Computed values

- SrCaPd2O6 in Amm2: DD-PBE0 calculated minimum direct energy gap 1.596 eV
- SnFI in Pnma: DD-RSH-CAM calculated minimum direct energy gap 3.470 eV
- Rb2Al2Se3S in P1, at 4 GPa: DD-RSH-CAM calculated minimum direct energy gap 4.993 eV
- Mg2NiO4 in Cmmm, lattice parameters set to Mg2PdO4 values: r2SCAN meta-GGA calculated minimum direct energy gap 1.585 eV